{"formula": "B2 Ba2 Mg1 O6", "sg": "No. 166", "case": "Se at the O position (SeO), 1/24 substitution", "xc": "HSE06", "remark": "doubtful: the cell isn't fully relaxed", "substitutional energy [eV]": 4.52}